Calculated properties

Task: estimate the HSE06 (partly with r²SCAN force constants) + T-matrix and Boltzmann transport result for a substitutional Cr impurity at the C site in 3C-SiC (F-43m) (defect charge +1, 2S = 3, off-center Cr (vacancy-interstitial-like geometry), n_def = 1×10²⁰ cm⁻³, BTE-RTA at 300 K, phonon-carrier scattering not included) (remark: the same calculation in r2SCAN missed its lab check on dopants that give free carriers; the defect's scattering is probably a little low; leaves out scattering by the defect's spin or reorientation; may not be converged in the phonon mesh).
Answer: cut-off frequency below which phonon modes account for 50% of the lattice heat conduction 1.9 THz and Λph at 50% cumulative κph 3900 nm